{"formula": "gas-phase ion-pair formation e⁻ + CoH(cod) → CoH⁻ + cod⁺ + e⁻", "case": "cod: 1,5-cyclooctadiene", "xc": "PBE0-D3(BJ)//ωB97X-D3(BJ)", "remark": "not checked against measurements; a ground state's spin is unsure", "thermochemical threshold at 0 K [eV]": 9.38}